CsNbI₅Cl (space group P1, triclinic), using the RbNbI₅Cl cell parameters; HSE06 hybrid DFT; calculated direct band gap 1.339 eV
Hf4C2TeSe (space group P-6m2); SevenNet-l3i5 (machine-learned potential); bulk modulus K 161 GPa
Ni2AgIn4 (space group R-3m); HSE06 hybrid DFT; cell volume per atom 20.0 Å3/atom
WMo5N3 (space group P3m1), +1% biaxial strain in the (0001) plane; PET-MAD-S 1.6 (machine-learned potential); cell volume per atom 12.1 Å3/atom
RhCo₆Pd (space group P6̄m2, hexagonal); r2SCAN meta-GGA; formation energy per atom -0.01 eV per atom
Cd₆MgZnS₆Se₂ (space group Fmm2, orthorhombic), under biaxial strain of +2.4% in the (010) plane; r2SCAN meta-GGA; electron band mass 0.16 m₀
Sn7Pb6Si (space group R3m); r2SCAN meta-GGA; cell volume per atom 36.9 Å3/atom
Mg3SeTe2 (space group I-4m2); DFT-LDA; GH 13.43 GPa; E_VRH 36.57 GPa; elastic modulus C11 67.69 GPa; elastic modulus C12 28.17 GPa; elastic modulus C13 38.16 GPa
Mo₂Co₅Rh (space group Amm2, orthorhombic); MS-PBEl; total magnetic moment per atom 0.39 μB/atom
VNi₃Se₄ (space group P4̄2m, tetragonal); PET-OMat-S (machine-learned potential); bulk modulus K 41 GPa
SnSi₃Se₈ (space group C2, monoclinic); PBEsol+D3(BJ); calculated E_gap 1.73 eV
Ca₃Ni₈In (space group R3m, rhombohedral), at 20 GPa; r2SCAN meta-GGA; volume change -12.28 %
Be₂Si₂P₃As (space group Fmm2, orthorhombic), P1 ordering, 67% unlike pairs; PET-OMat-S+D3(BJ) (machine-learned potential); relative energy E_rel (reference: C2 ordering) 4.481 meV/atom
HfZr₂Ti₂O₁₀ (space group R3m, rhombohedral), at 10 GPa; DFT (PBEsol); cell volume per atom 9.8 Å3/atom
CoNiFe₆ (space group Cmmm, orthorhombic), [010], [100] shear strain component = +6.75%; MEAM (force field); strain energy per atom 21.42 meV/atom; shear stress τ 8.792 GPa
TiSiO₄ (space group Cmmm, orthorhombic); GW (G0W0@HSE06); calculated E_gap 3.30 eV
CO₂ (space group Pbcn, orthorhombic), (100) in-plane biaxial strain of -2.25%, no out-of-plane cell relaxation; HSE06+D3; calculated direct band gap 8.387 eV
Ba₂Na₃Se₂Te₂ (space group I4/mmm, tetragonal); HSE06 hybrid DFT; calculated E_gap 0.00 eV
CdPb₃SSe₃ (space group Immm, orthorhombic), Imm2 ordering, 42% unlike pairs; r2SCAN meta-GGA; formation energy per atom -0.65 eV per atom
Ta₂Mn₃Al (space group Cmmm, orthorhombic), under biaxial strain of -1.2% in the (001) plane; r2SCAN meta-GGA; total magnetic moment per atom 0.31 μB/atom
Fe2Au6Cu (space group C2/m); r2SCAN meta-GGA; DOS near EF (about ±0.2 eV) 0.589 states/eV per atom; spin polarisation in the vicinity of the Fermi level -59.95 %; maximum atom-resolved spin moment 3.476 μB
NiAl₅ (space group P3̄m1, trigonal); HSE06 hybrid DFT; DOS near EF (about ±0.2 eV) 0.303 states/eV per atom
SrMgPt₄Sn₂ (space group R3̄m, rhombohedral), uniaxial [0001] strain of +0.5%; DFT-LDA; DOS near EF (about ±0.2 eV) 0.357 states/eV per atom
CoAl₆Ge₂ (space group P6̄, hexagonal), uniaxial [112̄0] strain of -1.5%; MACE-MPA-0 (machine-learned potential); strain energy per atom -0.587 meV/atom; uniaxial stress (+ tensile, − compressive) 0.089 GPa